DFT results

## rhombohedral As1 Sb3 Se3 in R-3m, no. 166
SCAN+rVV10 results
remark: doubtful: it includes the strain energy of another functional's geometry
energy of formation: -0.16 eV per atom

## PtAg3 in P63/mmc, started as Cmcm
DFT-r2SCAN results
energy of formation: 0.12 eV per atom